{"compound": "a-InZnO (In:Zn = 1:2)", "system": "11 non-hydroxyl O atoms (those within 4 Å of the defect) at interstitial H (charge -1; as a hydroxyl; nearest metals Zn at 2.5 Å, Zn at 2.6 Å, Zn at 2.6 Å, In at 2.7 Å and In at 2.7 Å)", "method": "r²SCAN", "remark": "not checked against measurements; a learned potential made the glass; it may ionize in a larger cell; metals trap two of the electrons, and in HSE06 such forms are almost never as stable as charge +1; includes a lasting rearrangement of the glass; without the cell's charged background, about 0.2 eV higher per unit of positive charge", "average initial-state O 1s core-level binding energy shift relative to the same atoms in the defect-free structure [eV]": 0.04}
{"compound": "single ruthenium adatom at a close-packed step of Pd(100)", "method": "transition-state theory on r2SCAN+rVV10 with PBEsol's prefactor", "remark": "this method missed its lab check on barriers; the adatom is metastable, as it's lower once it enters or rearranges the surface; the slab's magnetism may be an artefact", "single-path rate of terrace migration by hopping at 25 °C [s⁻¹]": 1.2e-07, "single-path rate of terrace migration by hopping at 100 °C [s⁻¹]": 0.00094, "single-path rate of terrace migration by hopping at 250 °C [s⁻¹]": 27, "single-path rate of terrace migration by hopping at 400 °C [s⁻¹]": 7900}
{"compound": "gas-phase abstraction from RuCl4 by CH3 to form RuCl3 and CH3Cl", "method": "ωB97M-V//ωB97X-D3(BJ)", "remark": "this method missed its lab check on transition metals' reaction enthalpies; a ground state's spin is unsure", "ΔH_rxn at 298 K [kJ mol⁻¹]": -125.0, "reaction Gibbs energy ΔrG at 100 °C and 1 bar [kJ mol⁻¹]": -136.2, "reaction Gibbs energy ΔrG at 200 °C and 1 bar [kJ mol⁻¹]": -139.1, "reaction Gibbs energy ΔrG at 300 °C and 1 bar [kJ mol⁻¹]": -141.6, "reaction Gibbs energy ΔrG at 400 °C and 1 bar [kJ mol⁻¹]": -144.0}
{"compound": "an extra Ga atom in amorphous SiOₓ with x = 1.75", "system": "charge +3, mean over cells' lowest sites", "method": "r²SCAN", "remark": "the glass is a bond-switching model", "net spin moment [Bohr magnetons]": 0.0}
{"compound": "HfSi thermal ALD on HfSi(210), Si-terminated (axes b < c < a), dosing HfF4, then Si2Cl6, then H2", "system": "doses: 10 Pa for 2 s then 100 Pa for 10 s then 100 Pa for 10 s, with 5 s purges", "method": "a mean-field microkinetic model on r2SCAN+rVV10//rev-vdW-DF2 (worse than guessing on published processes)", "remark": "this model missed its lab check; some by-products' volatility is assumed; no growth of HfSi; that may be false, as this functional puts deposition too far uphill; not yet steady", "net Hf loading per cycle at T = 200 °C [atoms/nm²]": 0.00, "net Si loading per cycle at T = 200 °C [atoms/nm²]": 0.00, "net Hf loading per cycle at T = 300 °C [atoms/nm²]": 0.00, "net Si loading per cycle at T = 300 °C [atoms/nm²]": 0.0058}
{"compound": "Ge-Ge scission by HF2⁻(aq) (Ge model cluster: Ge(GeH3)(OH)F-GeH3)", "system": "plus 3 explicit H2O, etchant conc. 1 M, proceeding associatively", "method": "PBE0-D3(BJ)/SMD//B3LYP-D4", "remark": "this method missed its lab check", "ΔG(separated reactants → reactant complex) at 25 °C [kJ mol⁻¹]": 16.4, "ΔG(INT1, adduct) at 25 °C relative to separated reactants [kJ mol⁻¹]": 24.4, "Gibbs free energy of the second intermediate (bond cleaved, new group on the central atom) relative to the separated reactants at 25 °C [kJ mol⁻¹]": 116.5, "ΔG‡ for H transfer via TS3 measured from the separated reactants at 25 °C [kJ mol⁻¹]": 124.0, "Gibbs free energy change from the separated reactants to the product complex at 25 °C [kJ mol⁻¹]": 14.9}
{"compound": "hexagonal NV", "space_group": "P-6m2", "system": "titanium interstitial", "method": "RPBE on r2SCAN geometries", "remark": "not checked against measurements; it pushes an atom of V off its site", "heat of solution of Ti from bulk titanium [eV]": 8.41}
{"compound": "aniline adsorbed on bare GaSb(110)", "system": "coverage 0.63 per nm², intact", "method": "r2SCAN+rVV10", "Bader net charge on the adsorbed molecule or its fragments [e]": 0.06, "adsorption-induced vacuum level shift [eV]": -0.52}
{"compound": "diamond(100)-(2×1), with one H on each dimer atom, after adsorbing 1.0 O per nm²", "system": "reaction 1/2 O2(g) → O(surface), 1.01 nm² cell", "method": "rev-vdW-DF2//r2SCAN+rVV10", "remark": "r2SCAN+rVV10 missed its lab check on metals; a rebuilt layer, which a real surface needn't reach", "mean differential reaction energy over the range from zero to this coverage [eV]": -1.68}
{"compound": "initially bare Si(111)-(2×2) adatom–rest-atom surface after adsorption of 7.8 HF per nm²", "system": "1.53 nm² surface cell", "method": "r2SCAN+rVV10", "remark": "a rebuilt layer, which a real surface needn't reach; this method missed its lab check on level shifts", "vacuum-level shift ΔE_vac from the unmodified surface, with the slab-interior potential as reference [eV]": 0.95}
{"compound": "cubic AlMo3", "space_group": "Pm-3n", "system": "solute Ga atoms, element-rich limits at μi = μi(pure element) or where a vacancy formation energy reaches zero, other compounds neglected", "method": "RPBE on r2SCAN geometries", "remark": "the same calculation in r2SCAN missed its lab check; this route is in doubt", "activation energy for Mo-vacancy-mediated diffusion at equilibrium under Mo-rich conditions, referenced to the most stable site [eV]": 7.04, "equilibrium activation energy Q for diffusion via Mo vacancies in the Al-rich limit, measured from its lowest-energy site [eV]": 5.50}
{"compound": "a-Si2N2O (1.7 NH2 nm⁻², 3.4 OH nm⁻², 3.4 NH nm⁻²)", "system": "etch step (*NH)2(*O)Si(OH) + HF(g) → (*NH)2SiF(OH) + *OH (HF breaking the Si-O back bond, with a neighbouring group of the surface as the proton's relay), site: Si, initial bonds: O 1.62 Å, O 1.66 Å, N 1.70 Å, N 1.73 Å, bond broken: 1.66 Å, cell area: 1.18 nm²", "method": "RPBE//r2SCAN+rVV10", "remark": "not checked against measurements; one patch of a glass that a learned potential made; one site of one small amorphous model; the surface is metastable, as it has a lower form", "adsorption energy E_ads before reaction (negative = exothermic) [eV]": -0.48}